Crystal & System & Theory & Remark & Result \\
\hline
CH$_{3}$C(C)C(CH$_{2}$)(CH$_{3}$)O adsorbed on the Ru (0001) facet & - & r2SCAN+rVV10//rev-vdW-DF2 & the same calculation in rev-vdW-DF2 missed its lab check & formation energy taking CH$_{4}$(g), H$_{2}$O(g) and H$_{2}$(g) as reference states 4.72 eV \\
Ti(C$_{2}$H$_{5}$)I$_{3}$ adspecies on the Al termination of Al$_{3}$Ti(110) & - & optB88-vdW//rev-vdW-DF2 & the same calculation in rev-vdW-DF2 missed its lab check & formation energy taking Ti(s), CH$_{4}$(g), HI(g) and H$_{2}$(g) as the reference states -4.52 eV \\
CHCO adsorbed on the Rh (211) facet & - & optB88-vdW//rev-vdW-DF2 & the same calculation in rev-vdW-DF2 missed its lab check & formation energy taking CH$_{4}$(g), H$_{2}$O(g) and H$_{2}$(g) as reference states 1.96 eV \\
F on O's site in amorphous In-Ga-Zn oxide (In:Ga:Zn = 1:2:1) & at an O site originally bonded to Ga at 1.88 Å, Zn at 2.03 Å, Zn at 2.12 Å, In at 2.32 Å, Fermi level at the conduction band minimum, against ½F2 and ½O2 & HISS & a learned potential made the glass; not checked against measurements; one site in one model; includes a lasting rearrangement of the glass & formation energy in charge state +1 -0.45 eV; formation energy in charge state -1 -0.05 eV \\
W(CCHCHCHCHCH)(C$_{6}$H$_{6}$) (with cyclic CCHCHCHCHCH) adsorbed on the W(110) slab & - & rev-vdW-DF2 & this method missed its lab check & ΔE$_{f}$ (vs. W(s), CH$_{4}$(g), H$_{2}$(g)) 9.39 eV \\
an interstitial H2 molecule in amorphous InGaZnO4 (cooled at 270 K/ps) & mean over sites beside voids, Fermi level at the conduction band minimum, against H2 gas & DD-PBE0 & a learned potential made the glass; not checked against measurements & formation energy of molecular H$_{2}$ (q = 0) 0.15 eV \\
CH$_{3}$CHI/Mo(110) with 2.3 acac nm⁻² preadsorbed & 1.75 nm² cell, acac: acetylacetonate & r2SCAN+rVV10//rev-vdW-DF2 & the same calculation in rev-vdW-DF2 missed its lab check on clean surfaces; an adsorbed state may be short-lived & formation energy taking CH$_{4}$(g), HI(g) and H$_{2}$(g) as reference states 1.27 eV \\
CH$_{3}$CH$_{2}$CH$_{2}$C adsorbed on the Pt (111) facet & - & rev-vdW-DF2 & this method missed its lab check & E$_{form}$ using CH$_{4}$ gas and H$_{2}$ gas as references 1.89 eV \\
F_i in a-In-Ga-Zn-O (In:Ga:Zn = 1:1:4) & at a site where it rests at charge -1 as a fluoride ion, with F bonded to Zn at 2.01 Å, In at 2.40 Å, Zn at 2.49 Å, In at 2.57 Å, Fermi level at the conduction band minimum, against ½F2 & DFT (r2SCAN) & a learned potential made the glass; not checked against measurements; one site in one model & formation energy in charge state -1 -2.74 eV \\
an O vacancy near the interface of monoclinic HfO2(001) on amorphous SiO2 & 3.4 Å into the monoclinic HfO2 from interface 1, at a site bonded to 3 Hf, Fermi level at the VBM of monoclinic HfO2, against O2 molecules & hybrid DFT (HSE06) & one site in one model; not checked against measurements & defect formation energy in charge state 0 6.45 eV; defect formation energy in charge state -1 11.89 eV; defect formation energy in charge state -2 17.07 eV \\
Ni(PF$_{3}$) adsorbate on the Ni/Si-terminated NiSi(111) facet & - & RPBE//rev-vdW-DF2 & the same calculation in rev-vdW-DF2 missed its lab check & formation energy taking Ni(s), HF(g), PH$_{3}$(g) and H$_{2}$(g) as the reference states -2.76 eV \\
Al(N(CH3)3) adsorbed on Al-terminated θ-CuAl2(001) & - & rev-vdW-DF2 & this method missed its lab check & formation energy taking Al(s), CH$_{4}$(g), NH$_{3}$(g) and H$_{2}$(g) as the reference states 1.89 eV \\
IrHCl2 adsorbed on Ir(111) & - & optB88-vdW//rev-vdW-DF2 & the same calculation in rev-vdW-DF2 missed its lab check; some starts fell apart, so it may be short-lived & ΔE$_{f}$ (vs. Ir(s), HCl(g), H$_{2}$(g)) -1.42 eV \\
SiBrN(CH$_{3}$)$_{2}$ on the Mo/Si-terminated (110) surface of tetragonal MoSi$_{2}$ & - & rev-vdW-DF2 & this method missed its lab check & ΔE$_{f}$ (references: CH$_{4}$(g), NH$_{3}$(g), SiH$_{4}$(g), HBr(g), H$_{2}$(g)) -0.94 eV \\
Co(cyclo[CCHCHCHCH]) adsorbed on Si-terminated CoSi2(111) & - & optB88-vdW//rev-vdW-DF2 & the same calculation in rev-vdW-DF2 missed its lab check & ΔE$_{f}$ (vs. Co(s), CH$_{4}$(g), H$_{2}$(g)) 5.02 eV \\
CHC(O)CFO adsorbed on the Cu (111) facet & - & r2SCAN+rVV10//rev-vdW-DF2 & the same calculation in rev-vdW-DF2 missed its lab check & energy of formation from CH$_{4}$(g), H$_{2}$O(g), HF(g) and H$_{2}$(g) 5.97 eV \\